Calculated properties

adlayer of tmeda on Ni/Si-terminated NiSi(010) (axes b < a < c), 1.73 nm² cell, tmeda: tetramethylethylenediamine by RPBE//rev-vdW-DF2 (remark: not checked against measurements) => mean energy of adsorption per adsorbed species at 0.6 nm⁻² (more negative = stronger binding, zero = unbound) -0.57 eV, mean energy of adsorption per adsorbed species at 1.2 nm⁻² (more negative = stronger binding, zero = unbound) 0.01 eV, mean energy of adsorption per adsorbed species at 1.7 nm⁻² (more negative = stronger binding, zero = unbound) 0.04 eV, mean energy of adsorption per adsorbed species at 2.3 nm⁻² (more negative = stronger binding, zero = unbound) 0.41 eV
an adlayer of AlCl on Ru(0001), 1.02 nm² cell by optB88-vdW//rev-vdW-DF2 (remark: not checked against measurements; the surface itself rearranges) => mean energy of adsorption per adsorbed species at 12.8 nm⁻² (more negative = stronger binding, zero = unbound) -2.55 eV
molybdenum (111) surface with adsorbed NO, supercell area of 1.2 nm² by optB88-vdW//rev-vdW-DF2 (remark: the surface itself rearranges; at best metastable in rev-vdW-DF2) => mean energy of adsorption per adsorbed species at 11.6 nm⁻² (more negative = stronger binding, zero = unbound) -2.93 eV, mean energy of adsorption per adsorbed species at 15.0 nm⁻² (more negative = stronger binding, zero = unbound) -2.69 eV
adlayer of NO on the Si-terminated (111) surface of C54 TiSi<sub>2</sub>, supercell area of 1.36 nm² by optB88-vdW//rev-vdW-DF2 (remark: not checked against measurements; the surface itself rearranges; the program warned about an electronic state) => mean energy of adsorption per adsorbed species at 13.2 nm⁻² (more negative = stronger binding, zero = unbound) -1.99 eV
platinum (111) surface with adsorbed CH<sub>3</sub>, supercell area of 1.29 nm² by optB88-vdW//rev-vdW-DF2 (remark: at best metastable in rev-vdW-DF2; a forced packing, past saturation) => mean energy of adsorption per adsorbed species at 11.7 nm⁻² (more negative = stronger binding, zero = unbound) -1.42 eV
an adlayer of C6H6 on Si-terminated Mo5Si3(110), 1.68 nm² cell by optB88-vdW//rev-vdW-DF2 (remark: not checked against measurements) => mean energy of adsorption per adsorbed species at 0.6 nm⁻² (more negative = stronger binding, zero = unbound) -0.60 eV, mean energy of adsorption per adsorbed species at 1.2 nm⁻² (more negative = stronger binding, zero = unbound) -0.62 eV, mean energy of adsorption per adsorbed species at 1.8 nm⁻² (more negative = stronger binding, zero = unbound) -0.65 eV, mean energy of adsorption per adsorbed species at 2.4 nm⁻² (more negative = stronger binding, zero = unbound) -0.68 eV, mean energy of adsorption per adsorbed species at 3.0 nm⁻² (more negative = stronger binding, zero = unbound) -0.59 eV, mean energy of adsorption per adsorbed species at 3.6 nm⁻² (more negative = stronger binding, zero = unbound) -0.63 eV
CH<sub>3</sub> overlayer on CsCl-structured RuSi(110) with both Ru and Si exposed, supercell area of 0.97 nm² by RPBE//rev-vdW-DF2 (remark: not checked against measurements; the surface itself rearranges; a forced packing, past saturation) => mean energy of adsorption per adsorbed species at 11.3 nm⁻² (more negative = stronger binding, zero = unbound) -0.66 eV, mean energy of adsorption per adsorbed species at 12.3 nm⁻² (more negative = stronger binding, zero = unbound) -0.46 eV
layer of CO adsorbed on the scandium/silicon-terminated (010) facet of ScSi (indexed with c < a < b), supercell area of 1.16 nm² by optB88-vdW//rev-vdW-DF2 (remark: not checked against measurements; the surface itself rearranges) => mean energy of adsorption per adsorbed species at 10.3 nm⁻² (more negative = stronger binding, zero = unbound) -1.13 eV
adlayer of PF<sub>3</sub> on silicon-terminated RhSi (011) of MnP prototype (lattice constants b < a < c), supercell area of 1.58 nm² by r²SCAN+rVV10//rev-vdW-DF2 (remark: not checked against measurements) => mean energy of adsorption per adsorbed species at 0.6 nm⁻² (more negative = stronger binding, zero = unbound) -1.45 eV, mean energy of adsorption per adsorbed species at 1.3 nm⁻² (more negative = stronger binding, zero = unbound) -1.46 eV, mean energy of adsorption per adsorbed species at 1.9 nm⁻² (more negative = stronger binding, zero = unbound) -1.47 eV, mean energy of adsorption per adsorbed species at 2.5 nm⁻² (more negative = stronger binding, zero = unbound) -1.48 eV, mean energy of adsorption per adsorbed species at 3.2 nm⁻² (more negative = stronger binding, zero = unbound) -1.42 eV, mean energy of adsorption per adsorbed species at 3.8 nm⁻² (more negative = stronger binding, zero = unbound) -1.39 eV
atomic zinc overlayer on the rhodium (111) surface, supercell area of 1.01 nm² by RPBE//rev-vdW-DF2 (remark: not checked against measurements; lies above a mixture of thinner and denser layers in rev-vdW-DF2) => mean energy of adsorption per adsorbed species at 4.0 nm⁻² (more negative = stronger binding, zero = unbound) -1.30 eV, mean energy of adsorption per adsorbed species at 6.0 nm⁻² (more negative = stronger binding, zero = unbound) -1.34 eV, mean energy of adsorption per adsorbed species at 7.9 nm⁻² (more negative = stronger binding, zero = unbound) -1.35 eV, mean energy of adsorption per adsorbed species at 9.9 nm⁻² (more negative = stronger binding, zero = unbound) -1.38 eV, mean energy of adsorption per adsorbed species at 11.9 nm⁻² (more negative = stronger binding, zero = unbound) -1.39 eV, mean energy of adsorption per adsorbed species at 13.9 nm⁻² (more negative = stronger binding, zero = unbound) -1.43 eV
AlCl-covered Al/Sc-terminated Al<sub>3</sub>Sc(111), supercell area of 1.16 nm² by r²SCAN+rVV10//rev-vdW-DF2 (remark: not checked against measurements) => mean energy of adsorption per adsorbed species at 0.9 nm⁻² (more negative = stronger binding, zero = unbound) -2.52 eV, mean energy of adsorption per adsorbed species at 10.3 nm⁻² (more negative = stronger binding, zero = unbound) -2.42 eV
NO-covered Si-terminated HfSi(210) surface (cell axes b < c < a), supercell area of 1.07 nm² by RPBE//rev-vdW-DF2 (remark: not checked against measurements; at best metastable in rev-vdW-DF2; lies above a mixture of thinner and denser layers in rev-vdW-DF2) => mean energy of adsorption per adsorbed species at 6.5 nm⁻² (more negative = stronger binding, zero = unbound) -1.84 eV